Computed values

compound	space group	case	functional	average lateral strain [%]
MoCoSi	P-62m	+0.75% uniaxial strain along [11-20]	DFT (PBE)	-0.234